DFT results

At the r2SCAN+rVV10 level, one molecule of CH4 on a freestanding graphene monolayer missing two fused six-membered rings (10 atoms), with one hydrogen atom on each of the 8 pore-edge atoms (at the saddle point for passage through the sheet) shows an imaginary wavenumber along the path with the sheet held still of 119 cm-1.

At the r2SCAN+rVV10 level, one He atom on free-standing monolayer h-BN with a ten-atom hole (two fused rings) whose 8 rim atoms each carry one H (the relaxed defect's two sides differ, and one is called the upper, at the transition state for passing through) (remark: within the noise) shows an imaginary wavenumber along the path with the sheet held still of 93 cm-1.

At the r2SCAN+rVV10 level, one Ne atom on free-standing monolayer h-BN with a six-atom hole (one ring) whose 6 rim atoms each carry one H (at the saddle point for passage through the sheet) (remark: within the noise) shows an imaginary wavenumber along the path with the sheet held still of 72 cm-1.

At the r2SCAN+rVV10 level, a single neon atom on a suspended graphene membrane with one six-membered ring removed and the 6 pore-rim atoms replaced by nitrogen (at the saddle point for passage through the sheet) (remark: within the noise) shows an imaginary wavenumber along the path with the sheet held still of 69 cm-1.